DFT results

a-InGaZnO4 model prepared by cooling at 3 K/ps, O atom (bonded to 2 In and 1 Ga; to 2 In, 1 Ga and 1 Zn without the defect; 2.71 Å from the defect) at an O vacancy (charge 0; the missing O was bonded to 3 In and 1 Zn; nearest metals In at 1.4 Å, In at 2.0 Å, In at 2.7 Å, Zn at 2.7 Å and Ga at 3.1 Å); r2SCAN (remark: such values missed their lab check; a learned potential made the glass; it may ionize in a larger cell); quadrupole coupling C_Q of ¹⁷O: 3.07 MHz; field-gradient asymmetry η: 0.29